Calculated properties

Calculations on an O atom (bonded to 3 In at 2.09 to 2.21 Å) in low-density non-crystalline InGaZnO₄ (mass density 5.24 g/cm³) (pristine, quenched model 3) with r2SCAN with semicore states (remark: such values missed their lab check; a learned potential made the glass) yield a C_Q(¹⁷O) of 5.78 MHz.